Calculations on a (010)-oriented surface of columbite-type nickel metavanadate with r2SCAN+U yield an adsorption energy of atomic hydrogen on a surface anion of -0.92 eV.